Simulation summary

We ran r2SCAN+rVV10 on GaN(0001) with OH on three of every four top Ga atoms and H2O on the fourth, with adsorbed MoCl5 (coverage 0.95 per nm², intact) (remark: the slab has an unscreened polarization field; the surface is metastable, as it has a lower form; at best metastable, as a reacted form is lower in r2SCAN+rVV10; a bond of the surface opens) and found that its length of the shortest adsorbate-to-surface Mo-O bond is 1.83 Å, its closest H···Cl hydrogen-bonding contact, surface O-H as donor is 1.94 Å and its largest-magnitude change in Mo-Cl bond length on adsorption (signed) is 0.144 Å.